PBEsol predicts that wurtzite-structure AlN containing 12.5 at.% beryllium and 12.5 at.% germanium relative to total cations (zero pressure, single Al₃₆Be₆Ge₆N₄₈ SQS realization, uniform (no nucleation or domain walls) switching through the layered hexagonal structure) (remark: the same calculation in r2SCAN+rVV10 missed its lab check; real films switch at far lower fields) has a forward intrinsic coercive field (maximum-slope estimate from the switching path) of 28.8 MV/cm and a homogeneous-switching coercive field from the path's steepest slope, backward of 28.9 MV/cm. r2SCAN gives O-substituted wurtzite Al₀.₇₅Sc₀.₂₅N (anion-site fraction 6.25%) with compensating cation vacancies (cation-site fraction 2.08%) ((0001) epitaxial film, biaxial strain of -2%, alloy modelled by one Al₃₅Sc₁₂N₄₅O₃ SQS, spatially uniform P reversal passing through hexagonal BN-like layers) (remark: the same calculation in r2SCAN+rVV10 missed its lab check; real films switch at far lower fields) a forward intrinsic coercive field (maximum-slope estimate from the switching path) of 35.8 MV/cm and a homogeneous-switching coercive field from the path's steepest slope, backward of 35.5 MV/cm. r2SCAN+rVV10 predicts that wurtzite-structure GaN containing 8.33 at.% beryllium and 8.33 at.% zirconium relative to total cations (zero pressure, single Ga₄₀Be₄Zr₄N₄₈ SQS realization, uniform (no nucleation or domain walls) switching through the layered hexagonal structure) (remark: this method missed its lab check; real films switch at far lower fields) has a forward intrinsic coercive field (maximum-slope estimate from the switching path) of 29.2 MV/cm and a homogeneous-switching coercive field from the path's steepest slope, backward of 29.8 MV/cm. PBEsol predicts that polar orthorhombic (Pca21) HfO2 with Y on 6.25% of the cation sites and Nb on 6.25% of the cation sites ((001) film at -2% biaxial strain, one quasi-random Hf28Y2Nb2O64 cell, uniform polarization reversal through the tetragonal structure) (remark: the same calculation in r2SCAN+rVV10 missed its lab check; real films switch at far lower fields) has a forward intrinsic coercive field (maximum-slope estimate from the switching path) of 15.4 MV/cm and a homogeneous-switching coercive field from the path's steepest slope, backward of 16.0 MV/cm. LDA gives polar orthorhombic (Pca21) Hf0.5Zr0.5O2 with Ba on 3.12% of the cation sites and compensating vacancies on 1.56% of the O sites ((001) film at -1% biaxial strain, one quasi-random Zr16Hf15BaO63 cell, uniform polarization reversal with the polar and spacer layers swapping roles) (remark: the same calculation in r2SCAN+rVV10 missed its lab check; real films switch at far lower fields) a forward intrinsic coercive field (maximum-slope estimate from the switching path) of 12.1 MV/cm and a homogeneous-switching coercive field from the path's steepest slope, backward of 9.9 MV/cm. LDA gives polar orthorhombic (Pca21) Hf0.5Zr0.5O2 with uncompensated vacancies on 1.56% of the O sites ((001) film at +2% biaxial strain, one quasi-random Hf16Zr16O63 cell, uniform polarization reversal with the polar and spacer layers swapping roles) (remark: the same calculation in r2SCAN+rVV10 missed its lab check; real films switch at far lower fields) a forward intrinsic coercive field (maximum-slope estimate from the switching path) of 31.4 MV/cm and a homogeneous-switching coercive field from the path's steepest slope, backward of 30.0 MV/cm. LDA gives cation-codoped polar orthorhombic Hf₀.₅Zr₀.₅O₂ containing Mg (3.12% of cation sites) and W (3.12% of cation sites) (fully relaxed at zero stress, one Hf₁₅Zr₁₅MgWO₆₄ special quasirandom structure, uniform switching path that exchanges the polar and spacer layers) (remark: the same calculation in r2SCAN+rVV10 missed its lab check; another path to the same state is lower; real films switch at far lower fields) a forward intrinsic coercive field (maximum-slope estimate from the switching path) of 17.0 MV/cm and a homogeneous-switching coercive field from the path's steepest slope, backward of 15.3 MV/cm. r2SCAN predicts that wurtzite ZnO with Cd on 8.33% of the cation sites ((0001) film at +1% biaxial strain, one quasi-random Zn44Cd4O48 cell, uniform polarization reversal through the layered hexagonal structure) (remark: the same calculation in r2SCAN+rVV10 missed its lab check; real films switch at far lower fields) has a forward intrinsic coercive field (maximum-slope estimate from the switching path) of 23.0 MV/cm and a homogeneous-switching coercive field from the path's steepest slope, backward of 23.0 MV/cm. PBEsol predicts that ZrO₂:Zn (Pca2₁, 3.12% cation-site substitution, 1.56% of O sites vacant for charge balance) (uniform switching with polar-spacer interchange, (111) film, ε_biax = 0%, one quasirandom Zr₃₁ZnO₆₃ cell) (remark: the same calculation in r2SCAN+rVV10 missed its lab check; real films switch at far lower fields) has a forward intrinsic coercive field (maximum-slope estimate from the switching path) of 8.8 MV/cm and a homogeneous-switching coercive field from the path's steepest slope, backward of 6.6 MV/cm. PBEsol gives cation-codoped polar orthorhombic ZrO₂ containing Sc (6.25% of cation sites) and V (6.25% of cation sites) (fully relaxed at zero stress, one Zr₂₈Sc₂V₂O₆₄ special quasirandom structure, uniform switching path that exchanges the polar and spacer layers) (remark: the same calculation in r2SCAN+rVV10 missed its lab check; real films switch at far lower fields) a forward intrinsic coercive field (maximum-slope estimate from the switching path) of 4.8 MV/cm and a homogeneous-switching coercive field from the path's steepest slope, backward of 7.0 MV/cm. r2SCAN+rVV10 predicts that wurtzite-structure AlN containing 16.7 at.% calcium and 16.7 at.% hafnium relative to total cations ((0001) epitaxial film, biaxial strain of +2%, alloy modelled by one Al₃₂Ca₈Hf₈N₄₈ SQS, spatially uniform P reversal passing through hexagonal BN-like layers) (remark: this method missed its lab check; real films switch at far lower fields) has a forward intrinsic coercive field (maximum-slope estimate from the switching path) of 20.5 MV/cm and a homogeneous-switching coercive field from the path's steepest slope, backward of 20.7 MV/cm. PBEsol gives cation-codoped polar orthorhombic HfO₂ containing Sc (6.25% of cation sites) and W (3.12% of cation sites) (fully relaxed at zero stress, one Hf₂₉Sc₂WO₆₄ special quasirandom structure, uniform switching path that exchanges the polar and spacer layers) (remark: the same calculation in r2SCAN+rVV10 missed its lab check; another path to the same state is lower; real films switch at far lower fields) a forward intrinsic coercive field (maximum-slope estimate from the switching path) of 15.4 MV/cm and a homogeneous-switching coercive field from the path's steepest slope, backward of 14.5 MV/cm. r2SCAN gives ZrO₂:Er (Pca2₁, 6.25% cation-site substitution, 1.56% of O sites vacant for charge balance) (uniform switching with polar-spacer interchange, (001) film, ε_biax = -2%, one quasirandom Zr₃₀Er₂O₆₃ cell) (remark: the same calculation in r2SCAN+rVV10 missed its lab check; real films switch at far lower fields) a forward intrinsic coercive field (maximum-slope estimate from the switching path) of 7.5 MV/cm and a homogeneous-switching coercive field from the path's steepest slope, backward of 5.5 MV/cm. r2SCAN+rVV10 predicts that wurtzite-structure GaN containing 16.7 at.% calcium and 16.7 at.% titanium relative to total cations ((0001) epitaxial film, biaxial strain of 0%, alloy modelled by one Ga₃₂Ca₈Ti₈N₄₈ SQS, spatially uniform P reversal passing through hexagonal BN-like layers) (remark: this method missed its lab check; real films switch at far lower fields) has a forward intrinsic coercive field (maximum-slope estimate from the switching path) of 29.2 MV/cm and a homogeneous-switching coercive field from the path's steepest slope, backward of 28.4 MV/cm. LDA gives cation-codoped polar orthorhombic Hf₀.₅Zr₀.₅O₂ containing Y (12.5% of cation sites) and Mo (6.25% of cation sites) (0 GPa, one Hf₁₃Zr₁₃Y₄Mo₂O₆₄ quasirandom supercell, spatially uniform +P to −P switching, cross-plane oxygen motion through Pbcm) (remark: the same calculation in r2SCAN+rVV10 missed its lab check; real films switch at far lower fields) a forward intrinsic coercive field (maximum-slope estimate from the switching path) of 17.8 MV/cm and a homogeneous-switching coercive field from the path's steepest slope, backward of 18.0 MV/cm. r2SCAN+rVV10 predicts that HfO₂:Mg (Pca2₁, 6.25% cation-site substitution, 3.12% of O sites vacant for charge balance) (uniform cation-plane-crossing switching path through Pbcm (oxygen crosses), (111) film, ε_biax = -2%, one quasirandom Hf₃₀Mg₂O₆₂ cell) (remark: this method missed its lab check; real films switch at far lower fields) has a forward intrinsic coercive field (maximum-slope estimate from the switching path) of 23.4 MV/cm and a homogeneous-switching coercive field from the path's steepest slope, backward of 16.8 MV/cm. r2SCAN+rVV10 gives polar orthorhombic (Pca21) HfO2 with S on 1.56% of the anion sites (stress-free, Hf32O63S cell, uniform polarization reversal with the polar and spacer layers swapping roles) (remark: this method missed its lab check; real films switch at far lower fields) a forward intrinsic coercive field (maximum-slope estimate from the switching path) of 14.3 MV/cm and a homogeneous-switching coercive field from the path's steepest slope, backward of 13.3 MV/cm. LDA predicts that wurtzite-type Zn₀.₆₇Mg₀.₃₃O containing 2.08 at.% substitutional sulfur on an anion basis (zero pressure, single Zn₃₂Mg₁₆O₄₇S SQS realization, uniform (no nucleation or domain walls) switching through the layered hexagonal structure) (remark: the same calculation in r2SCAN+rVV10 missed its lab check; real films switch at far lower fields) has a forward intrinsic coercive field (maximum-slope estimate from the switching path) of 13.2 MV/cm and a homogeneous-switching coercive field from the path's steepest slope, backward of 12.0 MV/cm. PBEsol predicts that polar orthorhombic (Pca21) Hf0.5Zr0.5O2 with Al on 6.25% of the cation sites and compensating vacancies on 1.56% of the O sites ((001) film at +1% biaxial strain, one quasi-random Hf15Zr15Al2O63 cell, uniform polarization reversal with oxygen crossing the cation planes, through Pbcm) (remark: the same calculation in r2SCAN+rVV10 missed its lab check; real films switch at far lower fields) has a forward intrinsic coercive field (maximum-slope estimate from the switching path) of 18.1 MV/cm and a homogeneous-switching coercive field from the path's steepest slope, backward of 15.4 MV/cm. LDA gives Si-substituted wurtzite Al₀.₇₅Sc₀.₂₅N (cation-site fraction 6.25%) with compensating cation vacancies (cation-site fraction 2.08%) ((0001) epitaxial film, biaxial strain of +3%, alloy modelled by one Al₃₂Sc₁₂Si₃N₄₈ SQS, spatially uniform P reversal passing through hexagonal BN-like layers) (remark: the same calculation in r2SCAN+rVV10 missed its lab check; real films switch at far lower fields) a forward intrinsic coercive field (maximum-slope estimate from the switching path) of 10.5 MV/cm and a homogeneous-switching coercive field from the path's steepest slope, backward of 10.6 MV/cm. LDA predicts that polar orthorhombic (Pca21) ZrO2 with Sc on 6.25% of the cation sites and Cl on 3.12% of the anion sites (stress-free, one quasi-random Zr30Sc2O62Cl2 cell, uniform polarization reversal through the tetragonal structure) (remark: the same calculation in r2SCAN+rVV10 missed its lab check; real films switch at far lower fields) has a forward intrinsic coercive field (maximum-slope estimate from the switching path) of 12.2 MV/cm and a homogeneous-switching coercive field from the path's steepest slope, backward of 9.2 MV/cm. r2SCAN gives polar orthorhombic (Pca21) HfO₂ with Ce on 6.25% of the cation sites (uniform cation-plane-crossing switching path through Pbcm (oxygen crosses), (001) film, ε_biax = +1%, one quasirandom Hf₃₀Ce₂O₆₄ cell) (remark: the same calculation in r2SCAN+rVV10 missed its lab check; real films switch at far lower fields) a forward intrinsic coercive field (maximum-slope estimate from the switching path) of 17.6 MV/cm and a homogeneous-switching coercive field from the path's steepest slope, backward of 17.6 MV/cm. r2SCAN gives polar orthorhombic (Pca21) ZrO2 ((011) film at -3% biaxial strain, uniform polarization reversal with oxygen crossing the cation planes, through Pbcm) (remark: the same calculation in r2SCAN+rVV10 missed its lab check; real films switch at far lower fields) a forward intrinsic coercive field (maximum-slope estimate from the switching path) of 13.8 MV/cm and a homogeneous-switching coercive field from the path's steepest slope, backward of 13.8 MV/cm. r2SCAN+rVV10 predicts that wurtzite GaN containing 16.7 at.% indium relative to total cations ((0001) epitaxial film, biaxial strain of -1%, alloy modelled by one Ga₄₀In₈N₄₈ SQS, spatially uniform P reversal passing through hexagonal BN-like layers) (remark: this method missed its lab check; real films switch at far lower fields) has a forward intrinsic coercive field (maximum-slope estimate from the switching path) of 47.7 MV/cm and a homogeneous-switching coercive field from the path's steepest slope, backward of 47.7 MV/cm.